| crystal | space group | case | functional | result | lab value |
|---|---|---|---|---|---|
| AgInSnSe4 | I-4, No. 82 | - | HSE06 | theoretical energy gap 1.6 eV | AgInSnSe4 (tetragonal): band gap 0.94 eV |
| LaNi2Sb2 | P4/nmm, No. 129 | - | r²SCAN | optical absorption per unit volume of a small spherical particle in water between 400 and 700 nm 17 μm²/μm³; optical absorption per unit volume of a small spherical particle in water between 700 and 1350 nm 7.1 μm²/μm³ | - |
| C5H5BBrF4N | C2/c, No. 15 | - | r²SCAN+rVV10 | effective mass of electrons 3.60 m₀ | - |
| Ta9Nb2 | C2/m, No. 12 | - | r²SCAN | shear modulus of elasticity 60.6 GPa; Young's modulus 165 GPa; Poisson's ratio 0.36; crystal density 15.2 g/cc; bulk modulus 197 GPa; universal anisotropy index A^U 0.03 | - |
| MnVTe4 | P2/m, No. 10 | - | r²SCAN+rVV10 | ρλ product along the least favorable axis 44.1 ×10⁻¹⁶ Ω m²; spin polarization of the current -20 % | - |
| BiSnBS4 | P2_1, No. 4 | 119Sn Mössbauer parameters | r²SCAN+rVV10 | Sn IS vs. CaSnO3 or SnO2 3.53 mm/s; QS(Sn) 0.97 mm/s; principal EFG component Vzz at the Sn site -11.7 ×10²¹ V/m²; electric field gradient asymmetry η at the tin nucleus 0.22 | - |
| C12H12AgN5O5S | P-1, No. 2 | - | r²SCAN+rVV10 | theoretical direct gap Eg^dir 1.59 eV | - |
| orthorhombic zinc metasilicate pyroxene | - | - | r²SCAN | energy separation between the two highest valence bands 0.00 eV | - |
| La2Sb2O7 | P1, No. 1 | - | r²SCAN | hole effective mass mh* at 6° from the (100) normal 1.2 m₀; effective mass of holes at an angle of 11° to [011] 2.7 m₀; effective mass of holes at an angle of 10° to [01−1] 11 m₀ | - |
| tetragonal pentavanadium trisilicide | - | - | r²SCAN | first-neighbor distance r(Si–Si) 2.31 Å; NN V–Si separation 2.41 Å | - |
| C14H14FeO7 | P2_1, No. 4 | - | r²SCAN+rVV10 | atomic volume 10 Å³/atom | - |
| Y2NICl2 | C2/m, No. 12 | - | r²SCAN+rVV10 | theoretical minimum direct band gap with spin-orbit coupling 2.18 eV | - |